{"formula": "Ca₄Co₃O₁₀", "sg": "P2₁/c", "xc": "r²SCAN", "bulk modulus [GPa]": 118}
{"formula": "tusionite (MnSn(BO₃)₂)", "case": "(011̄2) face", "xc": "r²SCAN+U", "ionization energy [eV]": 7.0}
{"formula": "Fe₂BP₃O₁₂", "sg": "P6₃/m", "xc": "r²SCAN+U", "formation energy per atom [eV per atom]": -2.3}
{"formula": "Zr₄Rh₂N", "sg": "Fd3̄m", "xc": "r²SCAN", "formation energy per atom [eV per atom]": -1.1}
{"formula": "MgBeSn₂As₄", "sg": "I4̄2m", "xc": "r²SCAN+rVV10", "volume [Å³ per atom]": 24}
{"formula": "(100)-oriented β-gallium oxide surface", "sg": "C2/m", "xc": "band alignment (HSE06, as a correction to r²SCAN)", "CBO with respect to cubic SiC (HSE06) [eV]": 0.45, "Ev(cubic SiC) − Ev at the HSE06 level [eV]": 1.49, "HSE06 limiting barrier height for carriers from cubic SiC at the most stable facet [eV]": 0.45}
{"formula": "NiGaAl", "sg": "F4̄3m", "xc": "PBEsol", "volume [Å³ per atom]": 15}
{"formula": "LaMg12", "sg": "I4/mmm", "xc": "r²SCAN", "D_calc [g/cm^3]": 2.27, "formation energy ΔEcp relative to the most competing phases [meV atom⁻¹]": -2, "cohesion energy [eV per atom]": 1.95, "Fermi-level density of states [per eV per atom]": 0.37}
{"formula": "stannite-type CZTSe", "xc": "PBEsol", "D_calc [g/cm^3]": 5.75, "formation energy ΔEcp relative to the most competing phases [meV atom⁻¹]": 16, "Fermi-level density of states [per eV per atom]": 0.03, "lab value": "density = 5.67 g/cm³ (stannite, 298 K)"}
{"formula": "spinel cadmium indate", "sg": "Fd3̄m", "xc": "TASK", "computed TASK lowest direct band gap minus fundamental band gap [eV]": 0.08}
{"formula": "Hf₅Ge₄", "sg": "Pnma", "xc": "r²SCAN", "elastic shear modulus [GPa]": 80, "Young's modulus (Y) [GPa]": 201}
{"formula": "(101̄1)-oriented Ti₄AlC₃ surface", "sg": "P6₃/mmc", "xc": "PBEsol", "surface energy γ [J/m2]": 2.5}
{"formula": "Ta₅S₈", "sg": "C2/m", "xc": "r²SCAN+rVV10", "interlayer sliding barrier [meV/Å²]": 1.95, "sliding barrier ΔE_slide (larger value if there are two inequivalent gaps) [meV/Å²]": 1.95}
{"formula": "CaPd₃Au₂", "sg": "P6/mmm", "xc": "RPBE", "remark": "−0.24 eV and −0.54 eV on other faces", "OH adsorption energy (RPBE) [eV]": -0.60}
{"formula": "Sr2LaBiO6", "sg": "P21/c", "xc": "r²SCAN+rVV10", "formation energy per atom [eV per atom]": -2.7}
{"formula": "CaTi₂SnO₆", "sg": "Pmn2₁", "xc": "HSE06", "computed Eg (direct) [eV]": 2.07, "computed band gap with SOC [eV]": 2.07}